According to r²SCAN, BaSe3 (C2/m, No. 12) has a min. NN distance for Ba of 3.394 Å.